Computed values

We ran r²SCAN on Ta5Ga6 in Cmmm, No. 65 (at 20 GPa) and found that its atomic volume is 14.7 Å³/atom. We ran r²SCAN on Rb2TlPO4 in Imm2, No. 44 and found that its computed Eg^dir is 4.314 eV. We ran SevenNet-0+D3(BJ) (machine-learned potential) on CdBiO2F in P21/m, No. 11 and found that its Hill shear modulus is 17.86 GPa, its Young's modulus (Voigt–Reuss–Hill average) is 46.50 GPa and its isotropic Poisson ratio (VRH) is 0.302. We ran rev-vdW-DF2 on TaNb2MoS8 in Pmm2 and found that its atomic volume is 19.0 Å³/atom. We ran HSE on La4PTe2S in P2/m, No. 10 and found that its incompressibility is 68 GPa. We ran BEEF-vdW on CrIr3 in Pm-3m, No. 221 and found that its incompressibility is 293 GPa. We ran GGA-PBEsol on Ni2GeO4 in Fd-3m and found that its atomic volume is 9.8 Å³/atom. When In2AlPAs2 in Pm, No. 6 is calculated with HSE, the computed Eg^dir is 1.242 eV and the median energy of optical excitations is 4.703 eV. We ran HSE on PtCo2CuAl4 in R-3m, No. 166 and found that its near-Fermi-level density of states (DOS, window half-width ≈ 0.2 eV) is 0.151 states/eV per atom. Experimentally, GeS (Pnma) has a formation enthalpy of -69 kJ/mol, or -0.358 eV/atom (298 K). We ran r2SCAN+rVV10 on GeS in F-43m, No. 216 and found that its E_f is 0.14 eV atom⁻¹. We ran HSE on NaGaCr2O8 in C2/m, No. 12 (+3.6% biaxial strain in the (100) plane, other dimensions held) and found that its computed band gap Eg is 3.65 eV. In the lab, Ne (solid, Fm-3m) shows a density of 1.44 g/cm³ (24.56 K, at the triple point). When Ne in P63/mmc, No. 194 is calculated with HSE06+D3 (remark: doubtful: two programs disagree under rVV10), the density is 1.878 g/cm3, the nearest-neighbor distance averaged over all atoms is 2.928 Å, the cell parameter a is 2.928 Å, the c is 4.807 Å and the average distance from the Ne site to its 12 nearest neighbors is 2.933 Å. When HfZrPt2AlBi in I-4, No. 82 (+2% uniaxial strain along [001], other dimensions held) is calculated with HSE, the computed band gap Eg is 1.18 eV. In experiments on unstrained SiO2 (amorphous), the refractive index is 1.458 (visible). We ran DSH on SiO2 in P6322, No. 182 (-2.4% uniaxial strain along [11-20]) and found that its strong-absorption edge at α = 10 × 10⁴ cm⁻¹ is 12.63 eV, its optical reflectivity at a wavelength of 589 nm is 2.358 %, its index of refraction at 589 nm is 1.363, its absorption index k at 589 nm is 0.000, its index of refraction at 193 nm is 1.402 and its absorption index k at 193 nm is 0.000. We ran GGA-PBEsol on WCu2Zn in P4/mmm, No. 123 and found that its incompressibility is 188 GPa. We ran rVV10 on In2PbCl2Br2 in C2/m (+2.4% biaxial strain in the (001) plane) (remark: doubtful) and found that its direction-averaged hole mass mh (harmonic mean) is 0.718 m₀. We ran HSE on Au8Ag3 in C2/m, No. 12 (+1.5% biaxial strain in the (001) plane) and found that its computed band gap Eg is 0.00 eV. When ordered MoS0.5Se0.5Te in P3m1, No. 156 is calculated with TASK (remark: doubtful: the gap is so narrow that the bands may be crossed or inverted), the computed Eg^dir is 0.123 eV. When TaNb2Ni2Al7 in Cm, No. 8 (at 16 GPa) is calculated with SevenNet-l3i5 (machine-learned potential), the atomic volume is 13.8 Å³/atom. We ran B3PW91 on C2H8ClNOGe in P-1, No. 2 (on the lattice of C2H8ClNOSi) and found that its computed band gap Eg is 5.89 eV. When Fe6CN2 in P-31m (at 5 GPa) is calculated with rSCAN, the computed band gap Eg is 0.00 eV. We ran r²SCAN on ordered ScAs0.5Sb0.5 in P63/mmc, No. 194 and found that its E_f is -1.36 eV atom⁻¹. In experiments on NiS2 (vaesite, Pa-3), the density is 4.435 g/cm³ (298 K, X-ray cell volume). We ran r2SCAN+D3(BJ) on NiS2 in P-3m1 and found that its cell parameter a is 3.348 Å, its c is 4.714 Å, its density is 4.458 g/cm3 and its nearest-neighbor distance averaged over all atoms is 2.250 Å. We ran GGA-PBEsol on B2 IrAl in Pm-3m, No. 221 and found that its atomic volume is 13.4 Å³/atom. When LaBiCu2O4 in P-3m1, No. 164 is calculated with r²SCAN, the Debye temperature from elastic constants is 247.1 K. When C8H12O4 in P-1 (at 6 GPa) is calculated with optB88-vdW, the electron effective mass m* is 2.98 m₀. When Ba3NiO4 in R-3c, No. 167 (+2% uniaxial strain along [0001]) is calculated with WC, the computed band gap Eg is 0.54 eV. When CaTiF5 in C2/c, No. 15 is calculated with vdW-DF2, the maximum local spin moment is 0.906 μ_B. When TiPt2Se4Te2 in Cm, No. 8 is calculated with r2SCAN+D3(BJ), the average distance from the Ti site to its 8 nearest neighbors is 2.786 Å. When Cd3In in Pm-3m is calculated with r2SCAN-L, the atomic volume is 23.2 Å³/atom. When SrPdBi2O6 in R3, No. 146 is calculated with GGA-PBEsol (remark: doubtful: the cell is unstable against strain in DFT), the incompressibility is 105 GPa. We ran rVV10 on C7H3F2Bi in P21/m, No. 11 and found that its E_f is -0.14 eV atom⁻¹.